Q: What does r2SCAN+rVV10 give for CuNb2Se4S2 (C2/m)?
A: The ħω_p is 1.75 eV, the rms electron group velocity at E_F is 2.77 ×10⁵ m/s, the bulk resistivity × electron mean free path is 62.3 ×10⁻¹⁶ Ω m², the lowest plasma frequency ω_p is 0.45 eV, the highest plasma frequency ω_p in any direction is 2.84 eV and the ρλ product along the best axis is 27.9 ×10⁻¹⁶ Ω m².

Task: estimate the r2SCAN with HSE06 band edges result for interstitial Zr in ZrO2 (P42/nmc) (remark: further charges may be stable).
Answer: (+2/+4) level relative to the valence band maximum 3.74 eV and (+2/+4) level's depth below the conduction band minimum 1.97 eV

Q: What does r2SCAN with HSE06 band edges give for Mn at the Nb position in tetragonal scheelite lutetium orthoniobate (growth conditions most conducive to defect formation) (remark: further charges may be stable)?
A: The formation energy at the VBM for charge state +2 is -0.65 eV, the formation energy at the VBM for charge state +1 is 0.15 eV, the formation energy at the VBM for charge state 0 is 1.46 eV, the formation energy at the VBM for charge state -1 is 4.21 eV, the formation energy at the VBM for charge state -2 is 7.36 eV and the formation energy at the VBM for charge state -3 is 10.76 eV.

Task: estimate the r2SCAN+rVV10 with HSE06 band edges result for an Al self-interstitial in InAlSb2 (R3m) (growth conditions most conducive to defect formation) (remark: further charges may be stable).
Answer: ΔH_f (E_F = E_VBM + E_g/2) 1.93 eV

Task: estimate the r2SCAN result for La3Pt2Ga4 (C2/m).
Answer: principal EFG component V_zz at the Pt site -16.3 ×10²¹ V/m² and electric field gradient asymmetry η at the platinum nucleus 0.95

Q: What does r2SCAN+rVV10 give for CaYAuTe2Se (Cmcm)?
A: The principal EFG component V_zz at the Au site is -6.36 ×10²¹ V/m², the electric field gradient asymmetry η at the gold nucleus is 0.88, the magnitude of the Au quadrupole coupling constant is 84.2 MHz and the highest Au NQR frequency is 47.2 MHz.

Q: What does r2SCAN with HSE06 band edges give for Co at the Ga position in Ba2InGaO5 (Imma) (growth conditions most conducive to defect formation)?
A: The formation energy at the VBM for charge state 0 is 0.10 eV.

Q: What does r2SCAN give for strontium sulphate (P6422) (T = 600 K)?
A: The frequency at which the normalised accumulated lattice thermal conductivity for 100 nm crystallites reaches 50% is 58 cm⁻¹.

Task: estimate the r2SCAN result for La7Co2Bi3 (Cmmm).
Answer: Weiss temperature θ_W 111 K

Q: What does r2SCAN give for BaSi6N8 (Imm2) (remark: signs depend on the cell's orientation)?
A: The electro-optical coefficient r13 is -0.14 pm/V and the electro-optical coefficient r51 is 0.14 pm/V.

Task: estimate the r2SCAN + SOC result for InCrF3 (C2/m).
Answer: orbital magnetic moment of chromium with spins along the b axis -0.011 μ_B

Q: What does r2SCAN give for Ba2IrPtGe (P4/nmm)?
A: The principal EFG component V_zz at the Ir site is 1.09 ×10²¹ V/m², the electric field gradient asymmetry η at the iridium nucleus is 0.00, the magnitude of the Ir quadrupole coupling constant is 21.4 MHz, the highest Ir NQR frequency is 10.7 MHz, the principal EFG component V_zz at the Pt site is 7.02 ×10²¹ V/m² and the electric field gradient asymmetry η at the platinum nucleus is 0.00.

Task: estimate the r2SCAN with HSE06 band edges result for Sb at the Sn position in KTP-type KSnO(PO4) (Wyckoff site 4a, (x, y, z) = (0.25, 0.75, 0.8), atomic chemical potentials minimizing the defect formation energy).
Answer: ΔH_f (E_F = E_VBM + E_g/2) -0.29 eV

Task: estimate the HSE06 result for Ni at the Si position in non-crystalline HfSiO (atomic ratio Hf:Si:O = 16.7:16.7:66.7) (remark: this method missed its lab check; a learned potential made the glass; only 3 of 6 sites gave a value).
Answer: standard deviation over sites of the vertical charge transition level above the VBM, charge -1 to 0 0.23 eV

Q: What does r2SCAN + SOC give for VFe5Pt6 (Cmmm)?
A: The V orbital moment for magnetization along the c axis is -0.002 μ_B and the m_orb(V) for M ∥ a is -0.006 μ_B.

Q: What does r2SCAN give for a neutral Sn vacancy in Cu6SnWS8 (F-43m) (Sn-rich) (remark: ends as Cu on Sn's site beside a vacancy of Cu)?
A: The ΔM_tot is 0.0 μ_B.